1. InAsS in #11, +2.4% uniaxial strain along [100], other dimensions held: r²SCAN average nearest-neighbor distance 2.540 Å, d$_{min}$(S–first shell) 2.553 Å, maximum first-shell bond length around sulfur 3.065 Å